Computed values

* TaAsO5, (100)-oriented slab, about 10 Å thick (on the ordered crystal's own axes), with Se for the outermost O: HSE calculated band gap 1.80 eV
* Sn3GaMg4Sr4 (space group Pm): HSE calculated band gap 0.00 eV
* Ti2VC2 (space group C2/m): HSE calculated band gap 0.00 eV
* Cu3SrGe2 (space group C2/m): GGA-PBEsol calculated band gap 0.00 eV
* ScOBr (space group Pmmn), 2D sheet, 2 layers: HSEsol calculated band gap 4.74 eV
* Al2B2PAs3 (space group P1): r²SCAN calculated band gap 0.75 eV
* Al4CdAs4Se(11-20) surface (space group R3m), 6.1 Å film: r²SCAN calculated band gap 0.82 eV
* ZrCuGaSe3 (space group Cmcm): HSE calculated band gap 0.95 eV
* Ga5NPAs3 (space group Imm2): HISS calculated band gap 1.20 eV
* InRuO4 (space group P2/c): HSE (remark: not the ground state) calculated band gap 1.48 eV
* Sc6SiSe5, (010) film, about 12 Å thick ({110} on the underlying cubic axes), with Y for the outermost Sc: HSE calculated band gap 0.00 eV
* Al4Rh5Zr(101) surface (space group P4/mmm), 8.7 Å film: HISS calculated band gap 0.00 eV